DFT results

LaRhSi2 in Cmcm, (001) surface, 4.2 Å film / SOGGA / workfunction: 3.83 eV
Sc2In3GaN6 in P3m1, Hg substituting for In (site 1 of 3), 1 in 9 / PBEsol (remark: doubtful) / substitution energy E_sub: 3.04 eV
(001)-oriented Cu2NiLa surface in P-1, 18.0 Å slab / MACE-MPA-0 (machine-learned potential) / γ_surf: 0.79 J/m²
AuZr4C2As in P-6m2, Hf_Zr (site 2 of 2), 1 out of 16 / PET-OMAD-S (machine-learned potential) / substitution energy E_sub: -0.01 eV
PtSnS3Te in P3m1, Br_S (site 2 of 3), 1 out of 12 / revTPSS / density of electronic states g(E) within roughly 0.4 eV on either side of the Fermi level: 0.428 states/eV per atom
PtLaMg2 in Cmcm / PBEsol / density of electronic states g(E) within roughly 0.2 eV on either side of the Fermi level: 0.567 states/eV per atom / polycrystalline shear modulus in the Voigt-Reuss-Hill approximation: 31.34 GPa / Young's modulus (Voigt–Reuss–Hill average): 81.14 GPa / ν (Hill average): 0.295 / polycrystalline longitudinal sound velocity: 3.933 km/s / isotropic aggregate VS: 2.122 km/s
HgCd4S3Te2 in Cm, Hg_Te^{×} (next to 2 Cd and 2 Hg), 30-atom simulation cell / HSE06 / calculated largest eigenvalue gap in the neighborhood of the Fermi level: 1.157 eV / calculated occupied-unoccupied gap: 1.157 eV
(110)-oriented Ca3SrGe2 surface in Pmc2_1, 12.8 Å slab / WC / CBM depth below vacuum: 1.08 eV
(100)-oriented MnNbLaGe2 surface in I-4m2, 8.1 Å slab / PBEsol / density of electronic states g(E) within roughly 0.2 eV on either side of the Fermi level: 0.784 states/eV per atom / near-EF spin polarization: 10.17 % / maximum atom-resolved spin moment: 3.122 μ_B
Zr2Pd9Al in P4/mmm, Sc substituting for Zr, 1 in 4 / PET-OMAD-S (machine-learned potential) / substitution energy E_sub: -0.05 eV
(11-20)-oriented Al4P3As surface in P3m1, 5.8 Å slab / r2SCAN / γ_surf: 0.96 J/m²
AlVLa3S7 in P6_3, Al_La^{×}, 24-atom simulation cell / PBEsol (remark: not the ground state; doubtful: the moment doesn't fit the electron count, so bands are partly filled on this k-mesh) / density of electronic states g(E) within roughly 0.4 eV on either side of the Fermi level: 0.193 states/eV per atom / near-EF spin polarization: -27.34 % / net magnetic moment of the simulation cell (spin only): 4.362 μ_B / maximum atom-resolved spin moment: 1.631 μ_B